Calculated properties

GaP, magnesium-for-gallium substitution adjacent to an oxygen-for-phosphorus substitution, charge -1, spin 1/2, about Cs symmetry, nucleus: P with 4 Ga at 2.36 to 2.38 Å, 2.38 Å from the atom with the most spin
functional: r2SCAN on HSE06 geometries
remark: the isotropic part lacks core polarization
isotropic hfcc a(³¹P): 62.5 MHz
dipolar ³¹P hyperfine coupling T (A∥ = A_iso + 2T): 11.2 MHz

InP, vacancy on the phosphorus sublattice adjacent to interstitial hydrogen, charge +1, spin 1/2, about Cs symmetry, nucleus: P with 4 In at 2.55 to 2.60 Å, 2.6 Å from the atom with the most spin
functional: HSE06 hybrid DFT
remark: this charge is never the stable one; the isotropic part lacks core polarization
isotropic hfcc a(³¹P): 96.9 MHz
dipolar ³¹P hyperfine coupling T (A∥ = A_iso + 2T): 13.2 MHz